Simulation summary

1. AlLuCs₂O₄ in P2₁, no. 4: r2SCAN energy above competing phases 17 meV/atom
2. Ag₄BaTeSe₂ in Cmcm, no. 63: r²SCAN+rVV10 energy above competing phases 24 meV/atom
3. MnWB in Pnma, no. 62: r2SCAN energy above competing phases 4 meV/atom, states at Fermi level 0.30 per eV per atom
4. CuCa₆Ba in Cmcm, no. 63: PBE energy above competing phases 28 meV/atom
5. ReNbY₂N₆ in R3, no. 146: r2SCAN energy above competing phases 36 meV/atom
6. N₂H₄S₆Cl₈ in C2, no. 5: r²SCAN+D4 energy above competing phases 194 meV/atom
7. BP in P6₃mc, no. 186: PBE energy above competing phases 2 meV/atom
8. PdK₄P₂Cl₂ in Ima2, no. 46: r²SCAN+rVV10 energy above competing phases 55 meV/atom
9. S₂O₂Cl₆ in C2/m, no. 12: r²SCAN+D4 energy above competing phases 17 meV/atom
10. MoMn₂NiO₆ in R3, no. 146: r²SCAN+U energy above competing phases 60 meV/atom
11. Cu₂PtPd₅ in P4/nmm, no. 129: r2SCAN energy above competing phases 16 meV/atom, states at Fermi level 0.96 per eV per atom
12. Al₂NiFe in Fm3̄m, no. 225: r2SCAN energy above competing phases 36 meV/atom, states at Fermi level 0.31 per eV per atom
13. SnCaSr₂Se₄ in Cm, no. 8: r2SCAN energy above competing phases 13 meV/atom
14. Cu₈K₂S₇ in I4̄m2, no. 119: r2SCAN energy above competing phases 1 meV/atom, states at Fermi level 0.62 per eV per atom
15. PaYO₄ in R3̄m, no. 166: r2SCAN energy above competing phases 5 meV/atom
16. TaTlCs₂S₄ in Aem2, no. 39: r²SCAN+rVV10 energy above competing phases 30 meV/atom
17. BaZn3SnN4 in Cm: r2SCAN energy above competing phases 27 meV/atom
18. FeNa₄O₃ in Cmc2₁, no. 36: r2SCAN energy above competing phases 1 meV/atom
19. AgNi₂Mg₂Gd₄ in Cmmm, no. 65: r2SCAN energy above competing phases 24 meV/atom, states at Fermi level 0.87 per eV per atom
20. NbCuO₃ in C2/m, no. 12: r2SCAN energy above competing phases 32 meV/atom
21. MgI₂O₇ in C2, no. 5: r2SCAN energy above competing phases 114 meV/atom
22. ReV₃Lu₄O₁₄ in R3̄m, no. 166: r²SCAN+U energy above competing phases 46 meV/atom
23. VNbCl₄F₂ in C2/m, no. 12: r²SCAN+U energy above competing phases -16 meV/atom
24. FeVO3 in R-3: r²SCAN+U energy above competing phases -1 meV/atom
25. BaP₂O₆ in Pc, no. 7: r2SCAN energy above competing phases 32 meV/atom
26. V3NF5 in Pmn21: r2SCAN energy above competing phases 86 meV/atom
27. TiFeMn₂O₆ in P1, no. 1: r²SCAN+U energy above competing phases 45 meV/atom
28. MnCdO₂ in R3̄m, no. 166: r²SCAN+U energy above competing phases 15 meV/atom
29. MgGeB₂O₆ in P3̄1c, no. 163: r2SCAN energy above competing phases 19 meV/atom
30. Ac4Te5S in P21/m: r²SCAN+rVV10 energy above competing phases 39 meV/atom, cohesive energy 5.09 eV/atom
31. RuNaO₃ in Pnna, no. 52: r2SCAN energy above competing phases 12 meV/atom
32. NbHf₂InO₈ in P1, no. 1: r²SCANh energy above competing phases 36 meV/atom